Zn3SSe2 (I-4m2), (100) surface, 7.8 Å film by r2SCAN+D4 → calculated band gap 2.48 eV
Al3RuTa2 (P63/mmc) by r²SCAN → formation energy -0.50 eV/atom
Sr2SbBr (I41/amd), (101) surface, 5.8 Å film by GW (G₀W₀@r2SCAN) → calculated smallest direct gap 2.924 eV
CsLiCdO2 (C2/m), neutral H interstitial, 30-atom cell, from the pure elements by optB88-vdW (remark: doubtful: it includes the strain energy of another functional's geometry) → formation energy 0.88 eV
Mg2Sc3Cu (P4/mmm), Li substituting for Mg, 1 in 8 by PBEsol → substitution energy 0.52 eV
SrMg2F6 (P-31m), (10-11) surface, 13.6 Å film by LDA (remark: doubtful: it includes the strain energy of another functional's geometry) → surface energy 0.81 J/m2
As3Ga7P4 (Cm), Ga-site Hg (Hg_Ga) (site 7 of 7), 1 out of 14 by HSE06 → calculated widest gap near the Fermi level 1.571 eV, calculated gap between filled and empty levels 0.000 eV
Fe2PdRh (P4/mmm), neutral Pd vacancy (V_Pd), 32 atoms/cell by r²SCAN → density of states within about 0.4 eV of the Fermi level 0.653 states/eV per atom, net spin moment of the cell 0.001 μB, largest spin moment on one atom 3.409 μB
Pt5Sc2Zn, (100) film, thickness: approx. 8 Å, indexing: ordered cell, substitution: Pd for outermost Pt by HSE06 → calculated band gap 0.00 eV
Cd3Hg2Zn3S8 (P3m1), neutral Cd interstitial, 48-atom cell by HSE06 → calculated widest gap near the Fermi level 1.660 eV, calculated gap between filled and empty levels 1.660 eV
ordered InP0.5As0.5 (P-6m2), (11-20)-oriented surface, 3.9 Å thick layer by HSE06 (remark: doubtful) → density of states within about 0.2 eV of the Fermi level 0.383 states/eV per atom
BaZnTiSe4 (P4/nbm) by GLLB-SC → hole mass (harmonic mean over directions) 0.798 m_e